Calculated properties

According to RPBE at r2SCAN's lattice, the C_N–P_Si complex in β-N4Si3 (charge 0, C1 symmetry, local vibrational mode: the 2nd highest of 2, mostly of atoms other than the defect's P and C, in a phonon gap) (remark: its lab check passed, but had no case like this) has a harmonic vibrational frequency of 829 1/cm.
At the RPBE at r2SCAN's lattice level, the B_Si–Mg_Si complex in low quartz (O2Si) (charge 0, C1 symmetry, local vibrational mode: the 3rd highest of 4, in a phonon gap) (remark: its lab check passed, but had no case like this; may lie within the host's longitudinal optical band) shows a harmonic vibrational frequency of 877 1/cm.
At the r2SCAN+rVV10 level, the band of the Si-H stretch of SiH2 bonded to two Si (the lower in wavenumber of 2 such; one mode per cell) at the reacting site before the step Cl* + H* → HCl(g) (with both atoms from the first of two neighbouring top atoms that aren't dimerised (SiH-Cl and SiH-H); each site atom also has an outer H) on otherwise H-covered Si(001)-2×1 (2.4 nm² cell) shows a harmonic frequency of 2165 1/cm, a ν_anh (Morse estimate) of 2086 1/cm and a harmonic frequency ω of the deuterated analog (D for H) of 1553 1/cm.
According to PBEsol at r2SCAN's lattice, the S_O–H_i complex in monoclinic HfO2 in P21/c (charge +1, at a 3-fold site of O, C1 symmetry, local vibrational mode: the 2nd highest of 2, a bend or wag of H across its bond to O) has a harmonic vibrational frequency of 877 1/cm.